Computed values

r2SCAN+rVV10 predicts that Cu₂HgSiSe₄ (space group I-42m, #121) has an E_f of -0.3 eV per atom.
r²SCAN predicts that the La₂IrAu(10-1) surface (space group P2₁/m, #11) has a surface energy σ of 0.9 J m⁻².